First-principles data

PET-MAD-S 1.6 (machine-learned potential) predicts that InLaPd$_{2}$ (space group R$\bar{3}$m) has a wavenumber of the lowest-lying optical phonon at the Brillouin zone centre (negative if imaginary) of 67.05 cm-1. PET-MAD-S 1.6 (machine-learned potential) predicts that Sr$_{2}$Pb$_{2}$Mg$_{2}$P$_{2}$BiSb (space group Cm) has a wavenumber of the lowest-lying optical phonon at the Brillouin zone centre (negative if imaginary) of 26.08 cm-1. MACE-MPA-0 (machine-learned potential) gives Y$_{3}$CoZn$_{2}$ (space group P4/mmm) a wavenumber of the lowest-lying optical phonon at the Brillouin zone centre (negative if imaginary) of 60.30 cm-1. EAM (force field) gives CoPt$_{2}$Pd$_{3}$ (space group R32) a wavenumber of the lowest-lying optical phonon at the Brillouin zone centre (negative if imaginary) of 82.11 cm-1. MACE-MPA-0 (machine-learned potential) gives ZrV2Te4 (space group Cm) a wavenumber of the lowest-lying optical phonon at the Brillouin zone centre (negative if imaginary) of 63.08 cm-1. PBEsol predicts that CuFeSb (space group P4/nmm) has a wavenumber of the lowest-lying optical phonon at the Brillouin zone centre (negative if imaginary) of 89.56 cm-1. GFN1-xTB (tight binding) gives ZrWMo2S8 (space group P-6m2) (remark: doubtful: it relaxed to a cell whose proportions differ from the given one's by over 8%) a wavenumber of the lowest-lying optical phonon at the Brillouin zone centre (negative if imaginary) of 15.49 cm-1. PBEsol gives CsRbNaYCl$_{6}$ (space group F$\bar{4}$3m) ((001) plane strained biaxially by -1.6%) a wavenumber of the lowest-lying optical phonon at the Brillouin zone centre (negative if imaginary) of -47.86 cm-1, an average high-frequency dielectric constant of 2.832, a direction-averaged n(0) of 1.683 and a birefringence Δn (n$_{e}$ − n$_{o}$) of 0.000. PET-OMat-S (machine-learned potential) predicts that VCrFe$_{4}$ (space group F$\bar{4}$3m) has a wavenumber of the lowest-lying optical phonon at the Brillouin zone centre (negative if imaginary) of 82.55 cm-1. EAM (force field) predicts that Fe$_{3}$CoPt$_{2}$ (space group C2/m) has a wavenumber of the lowest-lying optical phonon at the Brillouin zone centre (negative if imaginary) of 82.49 cm-1. r2SCAN gives hexagonal HfB$_{2}$ (+2% uniaxial deformation along [0001]) a wavenumber of the lowest-lying optical phonon at the Brillouin zone centre (negative if imaginary) of 433.2 cm-1. PET-OMAD-S (machine-learned potential) gives Pb4Ga4GeS12 (space group P-421c) (+3.6% biaxial strain in the (001) plane, other dimensions held) a wavenumber of the lowest-lying optical phonon at the Brillouin zone centre (negative if imaginary) of 21.88 cm-1.